Formula & System & Method & Remark & Result \\
\hline
bare (0001)-oriented cobalt surface & O atom (bonded to 3 Co of the surface; one of 2 alike) of reacted O2 (split into 2 × O (on Co)), coverage 1.19 per nm² & r2SCAN ΔSCF on r2SCAN+rVV10 geometries & not checked against measurements; other products may be lower & ΔE$_{B}$(O 1s) relative to O bound to 2 H in H$_{2}$O(g), with the adsorbate-free work function φ added to the Fermi-referenced E$_{B}$ -5.68 eV; O 1s BE shift due to initial-state effects, relative to O with bonds to 2 H in H$_{2}$O vapor, with the adsorbate-free surface's WF added 0.72 eV; final-state (FS) term of the O 1s CLS (ref. O bound to 2 H in H$_{2}$O gas, adsorbate-free surface WF added) -6.40 eV \\
α-quartz SiO$_{2}$ & interstitial iridium, charge -1, atom: O with 2 Si at 1.77 Å and 1 Ir at 2.05 Å, 2.0 Å from the defect & r2SCAN ΔSCF & such values missed their lab check & O 1s binding energy shift with respect to the pristine bulk -2.26 eV; initial-state contribution to the O 1s core-level shift relative to the perfect crystal -1.23 eV; final-state term of the O 1s CLS (referenced to the defect-free bulk) -1.03 eV \\
Hf$_{0.5}$Zr$_{0.5}$O$_{2}$ on Si(001) with an interfacial SiO$_{2}$ layer & O atom (bonded to 2 Si at 1.61 to 1.64 Å with an angle of 147°; 2.6 Å into the amorphous SiO2 from the Si/SiO2 interface at the channel's lower face) in a stack & r2SCAN ΔSCF on HSE06 geometries & atoms' shifts narrowly missed their lab check; one small model of the interface & O 1s core-level shift (CLS) from the average BE inside the amorphous SiO$_{2}$ covering the channel's upper face -0.02 eV \\
amorphous In-Ga-Zn oxide (In:Ga:Zn = 3:2:1) & O atom (neighbours In at 2.09 Å (which has 5 O), In at 2.17 Å (6 O), In at 2.28 Å (6 O), In at 2.42 Å (6 O)), defect-free, quenched sample 1 & r2SCAN ΔSCF & not checked against measurements; a learned potential made the glass & core-electron binding energy shift ΔCEBE of O 1s from the O mean in the defect-free film -0.56 eV \\
amorphous InGaZnO$_{4}$ cooled from the melt at 270 K/ps & O atom (neighbours Zn at 2.09 Å (which has 4 O), In at 2.11 Å (5 O), In at 2.19 Å (6 O), In at 2.22 Å (5 O); 2.65 Å from the defect) at an O vacancy (charge 0; the missing O was bonded to 2 In and 1 Ga; nearest metals Ga at 1.7 Å, In at 2.0 Å, In at 2.5 Å, Zn at 2.9 Å and In at 3.0 Å) & HSE06 ΔSCF on r2SCAN geometries & not checked against measurements; a learned potential made the glass & core-electron binding energy shift ΔCEBE of O 1s from the O mean in the defect-free film 0.16 eV \\
c-In$_{2}$O$_{3}$ & lithium-for-indium substitution, charge 0, on the In site with 6 O at 2.13 to 2.23 Å, atom: O with 1 O at 1.51 Å, 1 Li at 2.10 Å and 2 In at 2.32 to 2.36 Å, 2.1 Å from the defect & PBEsol ΔSCF on r2SCAN geometries & such values missed their lab check & O 1s binding energy shift with respect to the pristine bulk 1.67 eV \\
Si$_{4}$O$_{5}$N$_{2}$/Si(001) interface & O atom (bonded to 2 Si at 1.63 to 1.65 Å with an angle of 121°; 3.4 Å from the defect's centre; 1.8 Å into the Si from the interface) at a Si dangling bond (backed by three Si, a model of the Pb1 centre) (charge 0; spin moment 1 μB; 1.1 Å into the Si from the interface) in a stack & PBEsol ΔSCF on HSE06 geometries & atoms' shifts narrowly missed their lab check; one small model of the interface; the mean of any spin-split line & O 1s chemical shift relative to the same atom in the absence of the defect -0.07 eV \\
Al$_{2}$O$_{3}$ film on a cation-terminated (001) In$_{0.5}$Ga$_{0.5}$As substrate & O atom (bonded to 3 Al at 1.77 to 1.92 Å; 5.5 Å from the defect's centre; 5.2 Å into the amorphous Al2O3 from the interface) at an O vacancy (charge 0; 5.8 Å into the amorphous Al2O3 from the interface) in a stack & HSE06 ΔSCF & atoms' shifts narrowly missed their lab check; one small model of the interface; the alloy is an ordered stand-in; not converged with the cell's size & ΔE$_{B}$(O 1s) referenced to the average line position inside the a-Al$_{2}$O$_{3}$ layer without the defect 0.01 eV \\
bare TiN (100) substrate & O atom (in CH3O2S; bonded to S, and to Ti of the surface; one of 2 alike) of reacted MeSO3H (split into CH3O2S (on Ti) and OH (on Ti)), coverage 0.86 per nm² & RPBE ΔSCF on r2SCAN+rVV10 geometries & not checked against measurements; other products may be lower & core-level O 1s binding-energy shift (relative to O bonded to S in gaseous MeSO3H, after adding the adsorbate-free surface's work function) -3.61 eV \\
amorphous In-Ga-Zn oxide (In:Ga:Zn = 2:1:2) & O atom (neighbours Ga at 1.95 Å (which has 4 O), Zn at 2.08 Å (4 O), In at 2.12 Å (6 O), In at 2.27 Å (6 O); 2.77 Å from the defect) at an O vacancy holding two H (charge 0; as two H on metals; the missing O was bonded to 2 In, 1 Ga and 1 Zn; nearest metals Zn at 1.9 Å, In at 2.2 Å, Ga at 2.3 Å, In at 2.6 Å and Zn at 3.1 Å) & LAK ΔSCF on r2SCAN geometries & not checked against measurements; a learned potential made the glass; includes a lasting rearrangement of the glass & core-electron binding energy shift ΔCEBE of O 1s from the O mean in the defect-free film 0.17 eV \\
amorphous SiO2 on β-Ga2O3(-201) & O atom (bonded to 1 Si at 1.66 Å and 3 Ga at 2.05 to 2.21 Å; 1.3 Å into the β-Ga2O3 from the interface) in a stack & HSE06 ΔSCF & atoms' shifts narrowly missed their lab check; one small model of the interface & O 1s CLS vs. the average BE in the β-Ga$_{2}$O$_{3}$ interior 1.16 eV \\
amorphous multicomponent oxide with In, Ga and Zn cations in a mole ratio of 2:1:1 & hydroxyl's O at an O vacancy holding two H (charge +2) & HSE06 ΔSCF on r2SCAN geometries & a learned potential made the glass; without the cell's charged background, about 0.2 eV higher per unit of positive charge; some sites include a lasting rearrangement of the glass & mean shift in O 1s core-electron binding energy (ΔCEBE) across 7 sites, measured from the oxygen average in the defect-free film 1.71 eV; shift in O 1s core-electron binding energy (ΔCEBE) from the O average of the film without defects, minimum of 7 sites 1.20 eV; O 1s binding energy minus its mean over O atoms in the defect-free film, highest of 7 sites 2.13 eV \\